Calculated properties

a-Al2O3 (7.2 F/nm²), surface Al atom (bonded to F and 4 O, and to S of the adsorbate; 1.8 Å below the adsorbate-free surface's top heavy atom) beside intact adsorbed H2S, areal coverage of 0.90 per square nanometer; HSE06 ΔSCF on r2SCAN+rVV10 geometries (remark: its lab check passed, but had no case like this; one small patch, and a learned potential made the glass; the surface is metastable, as it has a lower form; its calibration, in a metal, may not carry over; a bond of the surface opens); Al 2p3/2 BE (vs. E_vac of the adsorbate-free surface, one-point calibration to experiment) 81.74 eV